Calculated properties

| formula | system | theory | remark | result |
|---|---|---|---|---|
| Si-terminated C54-TiSi2(111) with subsurface interstitial P | axes a < b < c, 1.5 P atoms/nm², most stable site 2.15 to 4.3 Å deep | rev-vdW-DF2 | this method missed its lab check on pure metals; the clean surface is partly reconstructed; metastable, as a structure with a displaced host atom lies over 1 eV lower | absorption energy of P relative to PH3(g) − 3/2 H2(g) (negative = exothermic) 2.38 eV; E − E(P on surface) 3.28 eV |
| atomic silicon incorporated interstitially just below the Al-terminated (001) facet of θ-CuAl2 | Si areal density 1.4 nm⁻², energetically preferred site between 2.15 and 4.3 Å deep | RPBE on rescaled rev-vdW-DF2 geometries | the same calculation in rev-vdW-DF2 missed its lab check on pure metals; a whole plane shifted sideways, so it may depend on the slab's size; metastable, as a structure with a displaced host atom lies lower | absorption energy (Si taken from solid Si, negative if exothermic) 1.80 eV; E − E(Si on surface) 1.83 eV |